Simulation summary

- Ga3Al3AsP5 in P1, #1, shear strain of +1.5% between the [100] and [001] directions: PBE mean distance to the nearest neighbour 2.387 Å, shortest distance from P to its first shell of neighbours 2.373 Å, longest distance from P to its first shell of neighbours 2.410 Å